bcc elemental rubidium was studied in revPBE+D3, where its rigidity modulus μ of the isotropic aggregate equals 1.06 GPa, its Young's modulus (isotropic average) equals 2.82 GPa, its ν<sub>iso</sub> equals 0.336, its elastic stiffness coefficient c<sub>11</sub> equals 3.3 GPa, its elastic stiffness coefficient c<sub>12</sub> equals 2.6 GPa and its elastic stiffness coefficient c<sub>13</sub> equals 2.6 GPa. In the lab, it shows a shear modulus of 0.91 GPa (bcc, 298 K), a Young's modulus of 2.35 GPa (bcc, 298 K), a Poisson's ratio of 0.3 (bcc, 298 K), a C11 of 2.96 GPa (bcc) and a C12 of 2.5 GPa (cubic, single crystal, 170 K).

Within HSE06+SOC, Ca<sub>4</sub>N<sub>2</sub>S in Cmcm is found to have an intrinsic Seebeck coefficient at 900 K with DOS scattering of -1026 μV K⁻¹.

LaP<sub>5</sub>O<sub>14</sub> (lanthanum ultraphosphate) in P2<sub>1</sub>/c (absolute temperature 300 K) was studied in DFT-r2SCAN, where its upper cut-off frequency enclosing 50% of the integrated spectral thermal conductivity κ(ω) equals 60 1/cm.

Y4Rh2Pt in R-3m was studied in DFT-r2SCAN, where its main component V<sub>zz</sub> of the EFG tensor at Pt equals -1.04 ×10²¹ V/m² and its η of the EFG at Pt equals 0.00.

Within r2SCAN+rVV10, an InSe (0001) [P6<sub>3</sub>/mmc]/BaCu<sub>2</sub>S<sub>2</sub> (101) [Pnma] junction is found to have a W<sub>sep</sub> of 0.35 J m⁻², a shortest interatomic distance across the interface of 2.41 angstrom and a potential step due to the interface dipole of -0.07 eV.

TiCrPt<sub>6</sub> in P4/mmm was studied in r2SCAN+SOC, where its magnetocrystalline anisotropy K equals 0.24 MJ/m³, its magnetocrystalline energy equals 0.18 meV per magnetic atom, its anisotropy field B<sub>a</sub> equals 1.8 T, its κ (magnetic hardness) equals 1.68 and its theoretical maximum energy product equals 21 kJ/m³.

Ru<sub>2</sub>FeGa in P4/mmm was studied in r2SCAN+SOC, where its Fe orbital magnetic moment (spin quantization axis along a) equals 0.056 μ_B.

Within DFT-r2SCAN, orthorhombic yttrium molybdate in Pbcn is found to have a root-mean-square displacement of Y along one axis at 0 K of 0.040 angstrom, a root-mean-square displacement of Mo along one axis at 0 K of 0.040 angstrom and a root-mean-square displacement of O along one axis at 0 K of 0.076 angstrom.

Within r2SCAN with HSE06 band edges, Pb at the Bi position (PbBi) in mullite-type Bi<sub>2</sub>Al<sub>4</sub>O<sub>9</sub> (at the allowed chemical potentials that minimize its formation energy) is found to have a ΔE<sub>f</sub>(q = +1) with the Fermi energy at the VBM of 0.45 eV.

Within r2SCAN+SOC, VMnCo<sub>4</sub>Si<sub>2</sub> in R-3m is found to have a magnetocrystalline anisotropy K of -0.20 MJ/m³ and a magnetocrystalline energy of -0.023 meV per magnetic atom.

The Mössbauer hyperfine parameters of 197Au in Au<sub>2</sub>SeCl<sub>6</sub> in C2/c was studied in r2SCAN+rVV10, where its Mössbauer quadrupole splitting of gold equals -3.19 mm/s, its main component V<sub>zz</sub> of the EFG tensor at Au equals -29.9 ×10²¹ V/m² and its η of the EFG at Au equals 0.20.

Cr4GaAlC2 in P-6m2 was studied in r2SCAN+SOC, where its magnetocrystalline anisotropy K equals 0.077 MJ/m³ and its magnetocrystalline energy equals 0.011 meV per magnetic atom.